* missing O atom near the interface of amorphous Hf0.5Zr0.5O2 with amorphous SiO2, a-Hf0.5Zr0.5O2 side of interface 1, d = 0.3 Å: r²SCAN (remark: one site in one model; a lower structure may be missing; the same calculation in HSE06 missed its lab check) defect level (+2/0) above EV of a-Hf0.5Zr0.5O2 2.49 eV